[PET-MAD] InPtTb (112̄1) surface in No. 189: MLIP molecular adsorption energy of CH₄ (MLIP-relaxed structures) = -0.38 eV, CH₄ dissociation final-state energy EFS (adjacent fragments, ML potential energies and geometries) = -0.04 eV
[PET-MAD] RuThZn (210) surface in No. 62: MLIP molecular adsorption energy of CH₄ (MLIP-relaxed structures) = -0.22 eV
[PET-MAD] ErGa₄Ir₂Sc (001) surface in No. 38: MLIP molecular adsorption energy of CH₄ (MLIP-relaxed structures) = -0.35 eV
[PET-MAD] CuLaSn (101̄2) surface in No. 194: MLIP molecular adsorption energy of CH₄ (MLIP-relaxed structures) = -0.31 eV, CH₄ dissociation final-state energy EFS (adjacent fragments, ML potential energies and geometries) = -0.60 eV
[PET-MAD] LaIrGe2 in Cmcm, (110) surface: MLIP molecular adsorption energy of CH₄ (MLIP-relaxed structures) = -0.27 eV
[PET-MAD] BiNiTb (100) surface in No. 216: MLIP molecular adsorption energy of CH₄ (MLIP-relaxed structures) = -0.31 eV, CH₄ dissociation final-state energy EFS (adjacent fragments, ML potential energies and geometries) = -0.67 eV
[PET-MAD] YPt3Ge in P4mm, (001) surface: MLIP molecular adsorption energy of CH₄ (MLIP-relaxed structures) = -0.38 eV, CH₄ dissociation final-state energy EFS (adjacent fragments, ML potential energies and geometries) = 0.19 eV
[PET-MAD] B₂CNi₂Th (112) surface in No. 139: MLIP molecular adsorption energy of CH₄ (MLIP-relaxed structures) = -0.45 eV, CH₄ dissociation final-state energy EFS (adjacent fragments, ML potential energies and geometries) = 0.04 eV
[PET-MAD] CuSnZr (101) surface in No. 62: MLIP molecular adsorption energy of CH₄ (MLIP-relaxed structures) = -0.42 eV, CH₄ dissociation final-state energy EFS (adjacent fragments, ML potential energies and geometries) = -0.70 eV